[r2SCAN+rVV10] restructured a-HfO2 with F after adsorption of 5.0 HF molecules per nm², in-plane supercell area: 1.20 nm2 (remark: a rebuilt layer, which a real surface needn't reach; one patch of a glass that a learned potential made): q_O from Bader analysis before modification, averaged over surface O that will bond to 1 added H = -1.35 e, average Bader charge on surface O atoms with 1 added H, after surface modification = -1.33 e, mean O–Hf back-bond length before modification, for back bonds that stay intact, surface O bonded to 1 of the added H = 2.153 Å, final mean length of surviving O–Hf back bonds at surface O coordinated by 1 added H = 2.242 Å
[rev-vdW-DF2] the reaction SiFI* → SiI* + F* on Si-terminated TaSi2(10-12) (remark: this method missed its lab check; the surface itself rearranges): reaction barrier measured from the adsorbed reactant = 0.31 eV